crystal  symmetry  case  theory  remark  result
F-atom loss on electron ionization of gaseous MoSF2 (products: MoSF⁺ + F + 2 e⁻)  -  -  B2GP-PLYP-D3(BJ)//ωB97X-D3(BJ)  not checked against measurements; spin-contaminated  thermochemical threshold at 0 K 13.74 eV
NiSi  Pnma  MnP-type structure, axes b < a < c, in biaxial tension in (010), equal strains in the plane, free along its normal  r2SCAN  -  lowest normal-mode frequency of a small supercell at biaxial strain ε = 2.5% (centre-of-mass translations omitted, negative for an unstable mode) 3.65 THz